{"compound": "(001)-oriented cubic ReSTe surface", "space_group": "F-43m", "system": "thickness t = 5.1 Å", "method": "RPBE", "remark": "doubtful: it includes the strain energy of another functional's geometry", "surface energy [J/m2]": 0.36}
{"compound": "Hf6C5", "space_group": "C2/m", "system": "(110) surface, 4.7 Å film", "method": "GGA-PBEsol", "surface energy [J/m2]": 3.03}
{"compound": "(001)-oriented orthorhombic MoCo2B4 surface", "space_group": "Immm", "system": "thickness t = 12.4 Å", "method": "r²SCAN", "surface energy [J/m2]": 2.51}
{"compound": "MgScGaO4", "space_group": "R3m", "system": "(11-20) surface, 8.2 Å film", "method": "LDA", "remark": "doubtful: it includes the strain energy of another functional's geometry", "surface energy [J/m2]": 1.39}
{"compound": "hexagonal La2O3", "space_group": "P-3m1", "system": "(0001) surface, 18.6 Å film", "method": "revPBE", "remark": "doubtful: it includes the strain energy of another functional's geometry", "surface energy [J/m2]": 0.59}
{"compound": "AlGaAs2", "space_group": "Cm", "system": "(010) surface, 17.9 Å film", "method": "MACE-MPA-0+D3(BJ) (machine-learned potential)", "surface energy [J/m2]": 0.80}
{"compound": "(11-20)-oriented rhombohedral Ge5Si2C3 surface", "space_group": "R3m", "system": "thickness t = 5.2 Å", "method": "LDA", "remark": "doubtful: it includes the strain energy of another functional's geometry", "surface energy [J/m2]": 0.98}
{"compound": "(110)-oriented zircon-type HfSiO4 surface", "system": "thickness t = 9.4 Å", "method": "LDA", "remark": "doubtful: it includes the strain energy of another functional's geometry", "surface energy [J/m2]": 1.74}
{"compound": "(11-20)-oriented NiAs-type CrSb surface", "system": "thickness t = 8.0 Å", "method": "LDA", "remark": "doubtful: it includes the strain energy of another functional's geometry", "surface energy [J/m2]": 1.31}
{"compound": "(11-20)-oriented hexagonal Y2ScAlO6 surface", "space_group": "P-6m2", "system": "thickness t = 5.3 Å", "method": "r²SCAN", "remark": "doubtful: it includes the strain energy of another functional's geometry", "surface energy [J/m2]": 1.32}
{"compound": "(010)-oriented orthorhombic TiO2 surface", "space_group": "Pnma", "system": "thickness t = 7.5 Å", "method": "r²SCAN", "remark": "doubtful: it includes the strain energy of another functional's geometry", "surface energy [J/m2]": 0.50, "experiment": "TiO2 (rutile, P42/mnm): mean surface energy = 2.2 J/m² (anhydrous surface)"}
{"compound": "(110)-oriented tetragonal BiTaO4 surface", "space_group": "I41/amd", "system": "thickness t = 10.6 Å", "method": "CHGNet 0.3.0+D3(BJ) (machine-learned potential)", "surface energy [J/m2]": 0.76}
{"compound": "corundum-type In2O3", "space_group": "R-3c", "system": "(0001) surface, 9.8 Å film", "method": "PBE+D3(BJ)", "remark": "doubtful: it includes the strain energy of another functional's geometry", "surface energy [J/m2]": 1.38}
{"compound": "C54 TiGe2", "space_group": "Fddd", "system": "(001) surface, 10.9 Å film", "method": "GGA-PBEsol", "surface energy [J/m2]": 1.76}
{"compound": "(110)-oriented cubic AuAlGa surface", "space_group": "F-43m", "system": "thickness t = 10.6 Å", "method": "PBEsol+D3(BJ)", "remark": "doubtful: it includes the strain energy of another functional's geometry", "surface energy [J/m2]": 1.59}
{"compound": "(001)-oriented monoclinic AuIn2Sb2 surface", "space_group": "P2/c", "system": "thickness t = 8.6 Å", "method": "PBE+D3(BJ)", "remark": "doubtful: it includes the strain energy of another functional's geometry", "surface energy [J/m2]": 0.67}
{"compound": "(001)-oriented monoclinic TiGe2O6 surface", "space_group": "C2", "system": "thickness t = 5.9 Å", "method": "GGA-PBE", "surface energy [J/m2]": 1.43}
{"compound": "(11-20)-oriented trigonal Ga2AlPAs2 surface", "space_group": "P3m1", "system": "thickness t = 5.9 Å", "method": "GGA-PBE", "remark": "doubtful: it includes the strain energy of another functional's geometry", "surface energy [J/m2]": 0.69}
{"compound": "Ir3Pt", "space_group": "Pmmn", "system": "(010) surface, 5.8 Å film", "method": "PET-OMAD-S (machine-learned potential)", "surface energy [J/m2]": 2.73}
{"compound": "GaAlO3", "space_group": "R-3", "system": "(0001) surface, 13.3 Å film", "method": "GGA-PBE", "remark": "doubtful: it includes the strain energy of another functional's geometry", "surface energy [J/m2]": 1.29}
{"compound": "(110)-oriented InSb surface", "system": "thickness t = 6.9 Å", "method": "r2SCAN+rVV10", "remark": "doubtful: it includes the strain energy of another functional's geometry", "surface energy [J/m2]": 0.57}
{"compound": "TiTaCN", "space_group": "R3m", "system": "(11-20) surface, 9.2 Å film", "method": "PET-MAD-S 1.6 (machine-learned potential)", "surface energy [J/m2]": 3.30}
{"compound": "(100)-oriented monoclinic ordered W0.5Mo0.5Si2 surface", "space_group": "C2/m", "system": "thickness t = 11.8 Å", "method": "MACE-MPA-0 (machine-learned potential)", "surface energy [J/m2]": 2.24}
{"compound": "(110)-oriented full-Heusler VCo2Sn surface", "system": "thickness t = 4.3 Å", "method": "GGA-PBE", "remark": "doubtful", "surface energy [J/m2]": 1.34}
{"compound": "(001)-oriented monoclinic InTaO4 surface", "system": "thickness t = 7.8 Å", "method": "MACE-MPA-0+D3(BJ) (machine-learned potential)", "surface energy [J/m2]": 1.56}
{"compound": "(001)-oriented monoclinic NiFe surface", "space_group": "C2/m", "system": "thickness t = 8.5 Å", "method": "vdW-DF-C09", "remark": "doubtful: it includes the strain energy of another functional's geometry", "surface energy [J/m2]": 3.31}
{"compound": "(110)-oriented tetragonal YPaO4 surface", "space_group": "I41/amd", "system": "thickness t = 7.5 Å", "method": "GGA-PBEsol", "surface energy [J/m2]": 1.30}
{"compound": "Mg2ZnO3", "space_group": "I4/mmm", "system": "(001) surface, 6.3 Å film", "method": "rigid-ion Morse (force field)", "surface energy [J/m2]": 1.10}
{"compound": "(001)-oriented monoclinic Ru3Ga4 surface", "space_group": "C2/m", "system": "thickness t = 9.6 Å", "method": "GGA-PBE", "remark": "doubtful: it includes the strain energy of another functional's geometry", "surface energy [J/m2]": 1.35}
{"compound": "(001)-oriented monoclinic Ga2Al2SiO8 surface", "space_group": "C2/m", "system": "thickness t = 7.4 Å", "method": "MACE-MPA-0 (machine-learned potential)", "surface energy [J/m2]": 1.24}
{"compound": "In4GaPAs4", "space_group": "I-4m2", "system": "(100) surface, 8.4 Å film", "method": "LDA", "remark": "doubtful: it includes the strain energy of another functional's geometry", "surface energy [J/m2]": 0.67}
{"compound": "(11-20)-oriented rhombohedral ordered Ga0.5Al0.5P surface", "space_group": "R3m", "system": "thickness t = 3.9 Å", "method": "RPBE", "surface energy [J/m2]": 0.57}